Simulation summary

Calculations on CH₃C(O)NC_ads on ruthenium (101̄5) with rev-vdW-DF2 (remark: this method missed its lab check) yield an E_form using CH₄, NH₃, H₂O and H₂ gases as references of 2.52 eV.
With DFT-HSE06, we obtain for one H atom captured by and sitting in an O vacancy of amorphous InGaZnO₄ (mean over 4 sites with 1 In + 1 Ga + 2 Zn around the site, Fermi level at the conduction band minimum, against ½O2 and ½H2) (remark: a learned potential made the glass; not checked against measurements) an E_form, charge state +1 of 2.87 eV.
With RPBE//rev-vdW-DF2, we obtain for CCHCHCCCHC_ads on iridium (211) (remark: the same calculation in rev-vdW-DF2 missed its lab check) an E_form using CH₄ gas and H₂ gas as references of 9.61 eV.
Calculations on PO_ads on molybdenum (321) with RPBE//rev-vdW-DF2 (remark: the same calculation in rev-vdW-DF2 missed its lab check) yield an energy of formation from H₂O(g), PH₃(g) and H₂(g) of -2.27 eV.